In5GaP6 (space group C2), neutral P vacancy (site 1 of 3), 36-atom cell, from the pure elements | DFT-HSE06 (remark: doubtful: it includes the strain energy of another functional's geometry) | E$_f$: 3.04 eV
tetragonal MgYGe (space group I4/mmm) | HSEsol | calculated energy gap: 0.00 eV
monoclinic Mg$_2$Sn$_2$P$_3$As (space group C2), Ge atom occupying a P lattice site (site 1 of 2), substitution level 1/12 | DFT-r2SCAN | a-axis length: 13.13 Å | lattice constant b: 5.969 Å | lattice parameter c: 5.958 Å | average bond length at the dopant site (4 nearest neighbors): 2.654 Å | volume change per atom: 1.011 %
Zr2PdAl3 (space group R-3m), Hf substituting for Zr, 1 in 8 | DFT-HSE06 | electronic DOS in a window of about ±0.4 eV centered on the Fermi energy: 0.631 states/eV per atom
monoclinic BaCuBiSe$_3$ (space group P2$_1$/m), (010) slab, 10.4 Å thick | DFT-HSE06 | calculated energy gap: 1.61 eV
rhombohedral Sc$_2$InS (space group R-3m), (11-20) slab, 3.5 Å thick | DFT-PBEsol | calculated energy gap: 0.00 eV
W2Ir5Pt (space group Amm2), Rh substituting for Ir (site 2 of 3), 1 in 20 | DFT (LDA) | electronic DOS in a window of about ±0.4 eV centered on the Fermi energy: 0.677 states/eV per atom
monoclinic Co$_2$Pd$_5$AuNi$_6$ (space group C2) | EAM (force field) | volume: 13.0 Å³ per atom
WZn6 (space group Fm-3m) | r2SCAN-L (remark: doubtful) | electronic DOS in a window of about ±0.4 eV centered on the Fermi energy: 0.522 states/eV per atom
orthorhombic Pd$_2$CuSn (space group Pmmm), neutral Cu vacancy defect (next to 8 Pd and 4 Sn), relative to the pure elements, supercell of 32 atoms | DFT-r2SCAN | E$_f$: 0.33 eV
tetragonal LaY$_2$O$_4$I (space group P4/mmm) | DFT-HSE06 | a-axis length: 4.012 Å | lattice parameter c: 9.511 Å | crystal density: 5.506 g/cm3 | mean nearest-neighbour distance: 2.412 Å | average distance from Y to its 4 nearest neighbors: 2.179 Å
BaHOBr (space group Pnma), (010) surface, 6.5 Å film | SevenNet-l3i5 (machine-learned potential) | γ$_{surf}$: 0.28 J m⁻²
orthorhombic BeHg$_2$Te$_3$ (space group Cmc2$_1$), (100) slab, 19.6 Å thick | DFT-HSE06 | mean nearest-neighbour distance: 2.562 Å | film thickness measured between the outermost atomic centers: 17.46 Å | minimum distance between any two atoms: 2.426 Å
monoclinic In$_3$GaSe$_4$ (space group Cm), Ge atom occupying an In lattice site (site 3 of 3), substitution level 1/12 | r2SCAN+D3(BJ) (remark: doubtful) | M$_{tot}$ per cell: 0.111 Bohr magnetons | max. atomic spin moment m$_s$: 0.022 Bohr magnetons
monoclinic FePt$_2$Ni$_6$ (space group C2/m), (001) slab, 7.2 Å thick | DFT-PBEsol | workfunction: 5.06 eV
tetragonal MgRh$_2$Ni (space group I-4m2), (100) slab, 7.5 Å thick | vdW-DF | workfunction: 4.11 eV
monoclinic Co$_3$AgCu$_2$ (space group Pm) | EAM (force field) | volume: 12.6 Å³ per atom
monoclinic In$_4$AlP$_4$Sb (space group Cm), neutral In vacancy defect (site 1 of 4), relative to the pure elements, supercell of 30 atoms | PET-OMat-S (machine-learned potential) | E$_f$: 3.69 eV
Co2PdSi2 (space group P4/mbm), Bi substituting for Si, 1 in 12 | r2SCAN+SOC (remark: doubtful: it includes the strain energy of another functional's geometry) | energy of substitution: 4.07 eV
orthorhombic Mg$_2$Y$_2$Cu (space group Ibam) | BEEF-vdW | calculated energy gap: 0.00 eV
BPSe4 (space group I-4) | DFT-PBEsol | C13: 28.98 GPa | C33: 51.46 GPa | C44: 34.09 GPa | ν$_{VRH}$: 0.228 | longitudinal wave velocity of the polycrystalline aggregate: 3.603 km/s | polycrystalline transverse sound velocity: 2.138 km/s
tetragonal MnS (space group I-4m2) | SOGGA | max. atomic spin moment m$_s$: 3.855 Bohr magnetons [experimental value: MnS (α, Fm-3m): ordered moment 5 μB (for Mn, low temperature, neutron diffraction)]
LaTaN2O (space group Fmmm) | mBJ | hole effective mass (harmonic mean over directions): 2.340 m0
cubic ZrRuNiIn (space group F-43m) | r2SCAN+SOC | electronic DOS in a window of about ±0.4 eV centered on the Fermi energy: 0.647 states/eV per atom
Te (space group Pm-3m), In substituting for Te, 1 in 64 | PBEsol+D3(BJ) | electronic DOS in a window of about ±0.4 eV centered on the Fermi energy: 0.591 states/eV per atom
tetragonal Ga$_2$Sn$_2$Bi (space group I4/mmm) | DFT-r2SCAN | volume: 25.1 Å³ per atom
monoclinic SnSi$_{10}$C (space group Pm), neutral Si-on-C antisite, relative to the pure elements, supercell of 72 atoms | DFT-HSE06 (remark: doubtful: it includes the strain energy of another functional's geometry) | E$_f$: -1.88 eV
orthorhombic Hg$_2$ZnO$_3$ (space group Cmc2$_1$), (100) slab, 15.8 Å thick | r2SCAN+D3(BJ) | ionization potential: 5.36 eV
rhombohedral Ni$_2$CuAl$_5$ (space group R3m) | HSE03 | calculated energy gap: 0.00 eV
AuCrTe2 (space group R-3m), (11-20) surface, 3.9 Å film | HSE12s (remark: doubtful: this k-mesh is coarse for a metal) | workfunction: 5.81 eV
trigonal YTlGeBr$_6$ (space group P312), (11-20) slab, 14.4 Å thick | r2SCAN+SOC (remark: doubtful: it includes the strain energy of another functional's geometry) | γ$_{surf}$: 0.17 J m⁻²
Nb3In (space group P4/mmm), neutral Nb-on-In antisite, 32-atom cell, Nb-rich | DFT-r2SCAN | E$_f$: 0.26 eV